{"formula": "cubic antiperovskite Ca3AuN", "xc": "r2SCAN meta-GGA", "lowest optical phonon frequency at Γ [cm⁻¹]": 70, "highest zone-centre vibrational wavenumber excluding the longitudinal-optical (LO) shift [cm⁻¹]": 331}
{"formula": "CaYO2(O2)", "sg": "Cm", "xc": "r2SCAN meta-GGA", "lowest optical phonon frequency at Γ [cm⁻¹]": 129}
{"formula": "LiPd2Sb", "sg": "Fm-3m", "xc": "r²SCAN+rVV10", "lowest optical phonon frequency at Γ [cm⁻¹]": 101, "highest zone-centre vibrational wavenumber excluding the longitudinal-optical (LO) shift [cm⁻¹]": 334}
{"formula": "copper(II) molybdate-III", "sg": "P-1", "xc": "r2SCAN meta-GGA", "lowest optical phonon frequency at Γ [cm⁻¹]": 107}
{"formula": "InI7", "sg": "P-1", "xc": "r²SCAN+rVV10", "lowest optical phonon frequency at Γ [cm⁻¹]": 24, "maximum zone-center phonon frequency with LO-TO splitting [cm⁻¹]": 172}
{"formula": "Gd2InSbO7", "sg": "Imma", "xc": "r2SCAN meta-GGA", "lowest optical phonon frequency at Γ [cm⁻¹]": 39}
{"formula": "La3SmCr4O12", "sg": "Pm", "xc": "r²SCAN+U", "lowest optical phonon frequency at Γ [cm⁻¹]": 88}
{"formula": "B4 magnesium selenide", "xc": "r²SCAN+rVV10", "lowest optical phonon frequency at Γ [cm⁻¹]": 59, "maximum zone-center phonon frequency with LO-TO splitting [cm⁻¹]": 347, "mean polar phonon frequency [cm⁻¹]": 274}